Calculated properties

crystal & system & method & remark & Fermi contact term for ⁶⁹Ga [MHz] & dipolar hyperfine coupling T(⁶⁹Ga) (A∥ = A_iso + 2T) [MHz] \\
\hline
wurtzite gallium nitride & (Be(Ga)–Mn(Ga)) defect complex, charge -1, spin 2, about Cs symmetry, nucleus: Ga with 4 N at 1.92 to 1.96 Å, 3.23 Å from the atom with the most spin, mean of 2 alike & DD-PBE0 on HSE06 geometries & the isotropic part lacks core polarization & 9.84 & 0.68 \\
monoclinic gallium oxide & (C(O)–Ge(Ga)) defect complex, charge 0, spin 1/2, on the Ga site with 4 O at a mean 1.84 Å and the O site with 3 Ga at a mean 1.87 Å, about C1 symmetry, nucleus: Ga with 3 O at 1.85 to 1.90 Å and 1 C at 1.89 Å, 1.89 Å from the atom with the most spin & HSE06 & the isotropic part lacks core polarization & -170 & 5.43 \\